Simulation summary

r2SCAN+U gives CaCrP2O7 (space group P-1) an effective mass of electrons along the crystallographic b axis of 1.6 m0.

r²SCAN gives V<sub>3</sub>Sr<sub>5</sub>O<sub>12</sub>F (space group P6<sub>3</sub>/m, #176) a m<sub>e</sub>* in the ab plane of 39 m0 and a conduction-band effective mass along c of 7.7 m0.

r²SCAN gives Dy<sub>2</sub>O<sub>6</sub>S (space group C2/c, #15) an effective mass of electrons along the crystallographic b axis of 0.72 m0, an electron effective mass along a direction 3° from [001] of 0.95 m0 and an electron effective mass at 3° from the normal to the bc plane of 3.0 m0.

r2SCAN+U+rVV10 gives NiP<sub>2</sub>F<sub>12</sub> (space group P-1, #2) a m<sub>e</sub>* at 19° from the (010) plane normal of 7.1 m0 and an electron effective mass in a direction tilted 7 degrees from the a axis of 16 m0.